Calculated properties

Ir (iridium) (#225), freestanding 1.11 nm thick membrane with (111) surface orientation, made, 5 atomic layers
functional: RPBE on rescaled r²SCAN geometries
Fermi-level DOS per atom: 1.18 states/(eV atom)

Mo3Si (trimolybdenum silicide) (#223), suspended 0.42 nm diameter [111]-oriented nanowire, 8 atoms per repeat, as Mo6Si2
functional: PBEsol + non-self-consistent spin-orbit coupling on rescaled r²SCAN geometries
remark: partly reconstructed from the ideal cut
N(EF) (with broadening, EF within the gap): 0.0003 states/(eV atom)

IrSi (iridium monosilicide) (#62), suspended 0.74 nm diameter [010]-oriented nanowire, 10 atoms per repeat, as Ir5Si5
functional: RPBE on rescaled r²SCAN geometries
remark: functionals differ widely on its moments; its moments gain little, and may vanish with more k-points
Fermi-level DOS per atom: 0.630 states/(eV atom)

CoSi2 (Fm-3m), free-standing 0.71 nm thick (100) film, 5 atomic layers, both faces Si-terminated
functional: RPBE on rescaled r²SCAN geometries
Fermi-level DOS per atom: 0.372 states/(eV atom)

VSi2 (vanadium disilicide) (#180), random distribution of Si on the V sublattice, 12.2 per 100 lattice sites, or 37% of the V sites
functional: r²SCAN on PBEsol geometries
remark: the lattice partly rebuilt itself on relaxing; not fully relaxed
Fermi-level DOS per atom: 0.40 states/(eV atom)

amorphous-phase Ru2Si, melt-quenched
functional: DFT (PBEsol)
remark: a learned potential made the glass
DOS(EF): 0.78 states/(eV atom)
energy above the Pnma crystal: 0.176 eV/atom

amorphous W54Si36N10, melt-quenched
functional: r²SCAN on PBEsol geometries
remark: a learned potential made the glass
DOS(EF): 0.44 states/(eV atom)

TiN (titanium mononitride) (#225), freestanding 0.75 nm thick membrane with (110) surface orientation, made, 5 atomic layers
functional: r2SCAN meta-GGA
Fermi-level DOS per atom: 0.471 states/(eV atom)